{"formula": "baddeleyite (zirconium dioxide)", "case": "zinc incorporated on the zirconium sublattice (Zn_Zr), in the growth that favours it most", "xc": "r2SCAN with HSE06 band edges", "remark": "further charges may be stable", "E_form (EF at midgap) [eV]": 1.04}